DFT results

| Formula | Space group | Case | experimental value | Theory | Theoretical bandgap [eV] |
|---|---|---|---|---|---|
| orthorhombic Cs2GeF2Br2Cl2 | Fmmm | - | - | PBEsol+D3(BJ) | 2.66 |
| rhombohedral WNb2Hf2C5 | R3m | - | - | rev-vdW-DF2 | 0.00 |
| Zr2MoSi2 | C2/m | - | - | DFT-PBEsol | 0.00 |
| RhTeBr | P3m1 | - | - | PBEsol+DMFT | 0.85 |
| trigonal SnHfSe2Te2 | P3m1 | under an applied pressure of 3 GPa | - | mBEEF | 0.00 |
| orthorhombic GaCd2CuTe4 | Pmn2_1 | - | - | DFT-HSE06 | 1.34 |
| tetragonal Ga2Rh4CrCd | P4/mmm | - | - | MS-PBEl | 0.00 |
| trigonal Nb6Mg3O11 | P-3m1 | +1.5% isotropic strain within the (10-10) plane | - | DFT-HSE06 | 1.15 |
| monoclinic Zr3CaSrO8 | Cm | - | - | DFT-HSE06 | 5.50 |
| beta-berlinite (AlPO4) | - | - | AlPO4 (phase not stated): optical gap = 8.1 eV | DFT (LDA) | 5.47 |
| rhombohedral Bi2Sr3O4Te2 | R-3m | - | - | HSE06+D3(BJ) | 1.32 |
| orthorhombic TaSiC2 | Pmm2 | at the lattice parameters of GeSiC2 | - | DFT-PBEsol | 0.00 |
| rhombohedral Zn5CdS4Te2 | R3 | - | - | DFT-HSE06 | 2.15 |
| orpiment (As2S3) | - | -3.6% [001] uniaxial strain | unstrained As2S3 (monoclinic, P21/c): band gap = 2.5 eV | GW (G0W0@HSE06) | 2.99 |
| Co2PtPd8 | C2/m | - | - | optPBE-vdW | 0.00 |
| UFe2Si2 | I4/mmm | +2.25% biaxial strain in the (001) plane, other dimensions held | unstrained UFe2Si2 (ThCr2Si2 type, I4/mmm): band gap = 0 eV (a metal, no gap) | DFT (LDA) | 0.00 |